compound & case & measured & theory & remark & result \\
\hline
diamond(110) contacted by NbO & - & - & r²SCAN with HSE06 band edges & this method failed its lab check & n-type Schottky barrier 4.14 eV; p-type Schottky barrier 1.16 eV \\
SiO2(001) [P4_12_12]/cubic ZnS(100) stack & - & the interface of SiO2 with ZnS: valence band offset 2.8 eV (ZnS's edge is the higher, (111) face) & r²SCAN+rVV10 with HSE06 band edges & - & barrier height for holes going from the film to the substrate -1.77 eV; barrier height for electrons going from the substrate to the film 2.38 eV \\
Cmcm BaZnOS(001) on P63/mmc SrAgP(0001) & - & - & r²SCAN+rVV10 with HSE06 band edges & - & barrier height for holes going from the film to the substrate -2.59 eV; barrier height for electrons going from the substrate to the film -0.15 eV \\
Ge(111) contacted by Hf5Sn3 & - & - & r²SCAN & - & interfacial energy per unit area (γ_int) 0.19 J/m2 \\
Sn in place of Ge or Si at the interface of CoSi2(001) on Si0.5Ge0.5(001) & 1.62×10¹⁴ per cm² & - & r²SCAN & an idealized interface; this method failed its lab check & electron Schottky barrier height 0.40 eV; φ_B,p 0.20 eV \\
CaSe(100)/BaZrO3(100) & - & - & r²SCAN+rVV10 & - & work of separation 1.35 J/m2; minimum interfacial distance 2.71 Å; interfacial dipole shift 0.87 eV \\
junction between AlxGa1−xN (x = 0.5625) and In0.0625Al0.625Ga0.3125N, coherently strained to (0001)-oriented GaN & - & - & HSE06 + SOC & - & barrier height for electrons going from the first layer to the second layer -0.113 eV; calculated band gap of the first layer 4.217 eV; calculated band gap of the second layer 4.174 eV \\
Zn(0001) on SrMoO4(112) (scheelite structure) & - & - & r²SCAN+rVV10 & - & equilibrium interfacial distance d_0 1.98 Å \\
Pt(111) coating on monazite-type LaPO4(001) & - & - & r²SCAN+rVV10 & - & equilibrium interfacial distance d_0 2.00 Å \\
junction between SrHfO3 and Ba0.5Ca0.5Zr0.25Ti0.75O3, coherently strained to (001)-oriented Ca0.5Pb0.5SnO3 & - & - & a dielectric-dependent hybrid + SOC & - & barrier height for holes going from the first layer to the second layer -0.461 eV; calculated band gap of the first layer 6.308 eV; calculated band gap of the second layer 3.558 eV \\
BiSb on amorphous HfO2 & - & - & r²SCAN with HSE06 band edges & a learned potential made the glass; doubtful & p-type Schottky barrier 3.384 eV \\
Fm-3m CrN(100) on C2/m Ga2O3(100) & - & - & r²SCAN+rVV10 with HSE06 band edges & - & barrier height for holes going from the film to the substrate 3.14 eV; barrier height for electrons going from the substrate to the film 0.59 eV \\